First-principles data

Task: estimate the a collision-limit estimate on ωB97M-V//PBE0-D3(BJ) with Lindemann falloff result for the gas-phase reaction CH3NCCH2 → CH2CN + CH3 (remark: not checked against measurements).
Answer: common logarithm of an upper bound to k in s⁻¹ at 300 °C, N₂ bath gas at 100 Pa -4.4

Q: What does a collision-limit estimate on r²SCAN-D4//PBE0-D3(BJ) with Lindemann falloff give for the gas-phase reaction SiH3OC(CF3)(CHC(CF3)(O)) → SiH2OC(CF3)(CHC(CF3)(O)) + H (remark: not checked against measurements)?
A: The common logarithm of an upper bound to k in s⁻¹ at 300 °C, N₂ bath gas at 100 Pa is 1.7.

Q: What does a collision-limit estimate on ωB97M-V//PBE0-D3(BJ) with Lindemann falloff give for the gas-phase reaction Al(CH3CH(CH2)CH3)2(CH3O) → Al(CH3CH(CH2)CH3)(CH3O) + CH3CH(CH2)CH3 (remark: not checked against measurements)?
A: The common logarithm of an upper bound to k in s⁻¹ at 300 °C, N₂ bath gas at 100 Pa is -10.3.

Q: What does a collision-limit estimate on ωB97M(2)//PBE0-D3(BJ) with Lindemann falloff give for the gas-phase reaction SiCl2(CH3)2 → SiCl2CH3 + CH3 (remark: not checked against measurements)?
A: The common logarithm of an upper bound to k in s⁻¹ at 300 °C, N₂ bath gas at 100 Pa is -17.4.